Calculated properties

Crystal  System  Theory  Remark  Result
a-HfO2 slab with 6.7 surface OH per nm²  reaction O-H* + InMe3 → O-InMe2* + CH4 (InMe3 = trimethylindium) at a full inhibitor layer of (dimethylamino)trimethylsilane (bound by SiMe3(NMe2) + H* → SiC3H9* + C2H7N; 2.5 per nm²), in-plane cell area 1.19 nm², pressure of the gas 10 Pa  transition-state theory on rev-vdW-DF2//r2SCAN+rVV10  not checked against measurements; one patch of a glass that a learned potential made; with estimated vibrations  log10(net TOF / s⁻¹) at 150 °C, without competing reactions -5.2; log10(net TOF / s⁻¹) at 250 °C, without competing reactions -4.9; log10(net TOF / s⁻¹) at 350 °C, without competing reactions -4.7
clean TiN(100)  reaction [C6H5O3P]H* + Ru(EtCp)2 → [C6H5O3P]Ru(EtCp)* + EtCpH (Ru(EtCp)2 = bis(ethylcyclopentadienyl)ruthenium) at a full inhibitor layer of phenylphosphonic acid (bound by PhPO3H2 → PC6H6O3* + ½ H2; 4.5 per nm²), in-plane cell area 1.78 nm², pressure of the gas 10 Pa  transition-state theory on optB88-vdW//r2SCAN+rVV10  not checked against measurements; from a constrained structure, not a true saddle; its electronic state is in doubt; the final products' energy is unknown; with estimated vibrations  log10(net TOF / s⁻¹) at 150 °C, without competing reactions -74.7; log10(net TOF / s⁻¹) at 250 °C, without competing reactions -60.6; log10(net TOF / s⁻¹) at 350 °C, without competing reactions -51.0
amorphous SiO2 dried to 1.4 free OH per nm², with strained Si atoms exposed  reaction O-H* + Ru(tmm)(CO)3 → O-Ru(CO)3(tmm·H)* (Ru(tmm)(CO)3 = tricarbonyl(trimethylenemethane)ruthenium) at a full inhibitor layer of butanethiol (bound by BuSH → C4H9S* + H*; 0.7 per nm²), 1.45 nm² supercell  HSE06-D3(BJ)//r2SCAN+rVV10  not checked against measurements; from a constrained structure, not a true saddle; one patch of a glass that a learned potential made; the slab has a lower form; the true top may be higher  saddle-point energy relative to the isolated reactants 0.45 eV; ΔE_TS, inhibited minus uninhibited surface, each at its best site 0.25 eV
(0001) face of ruthenium with atomic oxygen adsorbed in one of every four hcp hollows (2×2 periodicity)  MoCl5 adsorbed on a full inhibitor layer of (dimethylamino)trimethylsilane (bound by SiMe3(NMe2) → SiC3H9* + C2H6N*; 1.1 per nm²), less one molecule per cell,, 1.76 nm² supercell  optB88-vdW//r2SCAN+rVV10  not checked against measurements  adsorption energy for molecular (undissociated) adsorption, negative if favorable -3.97 eV
Mo native oxide, modeled as a-MoO3 with 4.1 OH/nm²  H2 adsorbed on a full inhibitor layer of bis(dimethylamino)dimethylsilane (bound by SiMe2(NMe2)2 + H* → SiC4H12N* + C2H7N; 2.0 per nm²), 1.46 nm² supercell  transition-state theory on r2SCAN+rVV10  this method missed its lab check on layers' densities and losses; one patch of a glass that a learned potential made  Arrhenius activation energy for molecular desorption (250 °C) 0.05 eV; log10 A (s⁻¹), molecular desorption, 250 °C 13.2; decadic logarithm of the molecular desorption rate constant in s⁻¹ at 150 °C 12.6; decadic logarithm of the molecular desorption rate constant in s⁻¹ at 250 °C 12.7; decadic logarithm of the molecular desorption rate constant in s⁻¹ at 350 °C 12.8; decadic logarithm of the molecular desorption rate constant in s⁻¹ at 450 °C 12.8
Cu (111), bare  reaction SiMe2Cl2 → SiMe2Cl* + Cl* (SiMe2Cl2 = dichlorodimethylsilane), in-plane cell area 0.88 nm², pressure of the gas 10 Pa  transition-state theory on r2SCAN+rVV10  this method missed its lab check on sticking probabilities  log10(A / s⁻¹) for the reaction from the adsorbed state at 250 °C 12.2; log10 of the surface reaction rate constant relative to the adsorbed state, k in s⁻¹, T = 250 °C 3.8
Mo(110) + (2×1)-O(3-fold hollow) at θ = 1/2  reaction Hf(NMe2)4 → C8H23HfN4* + H* (by C-H scission, on the surface's metal atoms; Hf(NMe2)4 = tetrakis(dimethylamido)hafnium) at a full inhibitor layer of aniline (bound by aniline → C6H6N* + ½ H2; 3.9 per nm²), less one molecule per cell,, 1.82 nm² supercell  rev-vdW-DF2//r2SCAN+rVV10  not checked against measurements  saddle-point energy relative to the isolated reactants -0.18 eV; activation barrier relative to the adsorbed state 0.55 eV; ΔE_TS, inhibited minus uninhibited surface, each at its best site 1.85 eV; reaction energy with the products still adsorbed, referenced to the separated reactants -0.46 eV
W (110), bare  reaction C6H9* + H2O → BuCCH + OH* at a full inhibitor layer of 1-hexyne (bound by BuCCH → C6H9* + ½ H2; 5.4 per nm²), in-plane cell area 1.48 nm², pressure of the gas 10 Pa  transition-state theory on optB88-vdW//r2SCAN+rVV10  r2SCAN+rVV10 missed its lab check on layers' densities and losses; with estimated vibrations  log10 of the surface reaction rate constant relative to the adsorbed state, k in s⁻¹, T = 250 °C 7.8